| crystal | space group | case | method | remark | defect formation enthalpy ΔH$_f$ [eV] |
|---|---|---|---|---|---|
| barium disulfide (BaS$_2$) | #15 | neutral $\mathrm{Li_{i}}$, Ba-rich environment, 24 atoms per supercell | GGA-PBE | doubtful | -0.46 |
| ordered Sn$_{0.5}$Si$_{0.5}$O$_2$ | #65 | neutral $\mathrm{V_{Si}}$, 24-atom cell, chemical potentials of the pure elements | GGA-PBEsol | - | 13.51 |
| Ge$_{11}$Si | #1 | neutral $\mathrm{V_{Ge}}$ (site 5 of 11), Si-rich environment, 24 atoms per supercell | GGA-PBE | - | 2.61 |
| Nb2C | Pnma | neutral Nb interstitial, 24-atom cell, C-rich | GGA-PBEsol | - | 6.91 |
| Ca$_3$Zr$_3$Sn$_2$C$_2$ | #115 | neutral $\mathrm{V_{Zr}}$ (site 1 of 2), 30-atom cell, chemical potentials of the pure elements | GGA-PBEsol | - | 1.63 |
| ordered PbS$_{0.8}$Se$_{0.2}$ | #12 | neutral $\mathrm{V_{S}}$ (site 2 of 2), 30-atom cell, chemical potentials of the pure elements | r²SCAN | doubtful: it includes the strain energy of another functional's geometry | 2.26 |
| W$_2$MoSi$_6$ | #69 | neutral $\mathrm{Mo_{Si}}$ (next to 3 Mo, 5 Si and 2 W), 27-atom cell, chemical potentials of the pure elements | PET-OMat-S (machine-learned potential) | - | 2.63 |
| CuAu-ordered In$_{0.5}$Ga$_{0.5}$P | - | neutral $\mathrm{V_{In}}$, 32-atom cell, chemical potentials of the pure elements | GGA-PBE | - | 3.91 |
| GaAlPSb | Cm | neutral Sb vacancy, under -1.5% of biaxial strain in the (10-10) plane (on the ordered crystal's own axes), 36-atom cell, from the pure elements | SevenNet-l3i5+D3(BJ) (machine-learned potential) | - | 1.60 |
| MgCdTi$_2$O$_6$ | #146 | neutral $\mathrm{Ti_{Mg}}$, 40-atom cell, chemical potentials of the pure elements | MACE-MPA-0+D3(BJ) (machine-learned potential) | - | -0.19 |
| ScInAlN$_3$ | #156 | neutral $\mathrm{V_{In}}$, 24-atom cell, chemical potentials of the pure elements | GGA-PBEsol | doubtful: it includes the strain energy of another functional's geometry | 4.33 |
| Ti3CN2 | I4/mmm | neutral Ti vacancy (next to 4 C and 2 N), 30-atom cell, from the pure elements | GGA-PBEsol | - | 6.39 |
| ordered Ga$_{0.875}$Al$_{0.125}$As | #8 | neutral $\mathrm{V_{As}}$ (site 2 of 6), 32-atom cell, chemical potentials of the pure elements | GGA-PBE | - | 2.88 |
| AuAlO2 | R-3m | neutral Al-on-Au antisite, 28-atom cell, from the pure elements | RPBE | doubtful: it includes the strain energy of another functional's geometry | -2.12 |
| ordered Ge$_{0.875}$Si$_{0.125}$ | #156 | neutral $\mathrm{Si_{Ge}}$ (site 5 of 7), Ge-rich environment, 32 atoms per supercell | GGA-PBEsol | doubtful: the reference from which the result counts may be unsound | -0.16 |
| MoNbSe$_4$ | #187 | neutral $\mathrm{Mo_{Nb}}$, 24-atom cell, chemical potentials of the pure elements | PET-OMat-S (machine-learned potential) | doubtful: it includes the strain energy of another functional's geometry | 0.44 |
| CdBe$_4$SSe$_4$ | #44 | neutral $\mathrm{V_{Be}}$ (next to 4 Se), 30-atom cell, chemical potentials of the pure elements | GGA-PBE | - | 3.40 |
| Ba$_2$ZrTaO$_6$ | #225 | neutral $\mathrm{V_{Ta}}$, 40-atom cell, chemical potentials of the pure elements | MACE-MPA-0 (machine-learned potential) | - | 3.97 |
| rock-salt zirconium mononitride | - | neutral $\mathrm{H_{i}}$, Zr-rich environment, 32 atoms per supercell | PET-OMAD-S (machine-learned potential) | - | 1.27 |
| In$_3$Ga$_3$As$_4$Sb$_2$ | #1 | neutral $\mathrm{In_{Ga}}$ (next to 3 As and 1 Sb), 24-atom cell, chemical potentials of the pure elements | GGA-PBEsol | - | 0.11 |
| Cd7HgSe6Te2 | Amm2 | neutral Te-on-Cd antisite (site 4 of 4), 32-atom cell, from the pure elements | r2SCAN+D3(BJ)-ATM | doubtful: it includes the strain energy of another functional's geometry | 2.92 |
| TiSn3S7Se | Cm | neutral Se-on-Sn antisite (next to 6 S), 24-atom cell, from the pure elements | GGA-PBEsol | - | 1.76 |
| Mg$_4$S$_2$SeTe | #156 | neutral $\mathrm{Te_{Se}}$, 32-atom cell, chemical potentials of the pure elements | r²SCAN | doubtful: it includes the strain energy of another functional's geometry | 1.00 |
| Sc$_4$Ir$_7$Si$_6$ | #229 | neutral $\mathrm{V_{Si}}$, 34-atom cell, chemical potentials of the pure elements | PET-MAD-S 1.6 (machine-learned potential) | - | 3.15 |